We ran LDA on ScZnSn intermetallic in Pnma and found that its electronic DOS in a window of about ±0.4 eV centered on the Fermi energy is 0.544 states/eV per atom.